* AcAsO [P2221], temperature: 300: DFT-HSE06 lattice thermal conductivity along c at 300 K by the Boltzmann equation in HSE06 3.49 W/(m K)